formula  symmetry  case  functional  work function [eV]
Co3Nb2Ge(10-12) slab  P63/mmc  -  r2SCAN  3.89
TaTiC(001) slab  C2/m  -  r2SCAN  4.09
DyRhBi  P-62m  (10-10) surface  r2SCAN  3.90
LiSrPd2As2  P-3m1  (01-12) surface  r2SCAN  3.97
Zn4Pd4La3(011) slab  Immm  -  PBEsol  3.09
Nb3W5  R-3m  (02-21) surface  r2SCAN  3.63
Bi2Pd3Sr(100) slab  C2/m  -  r2SCAN  4.09
OsInO4(11-1) slab  P21/c  -  r2SCAN  5.95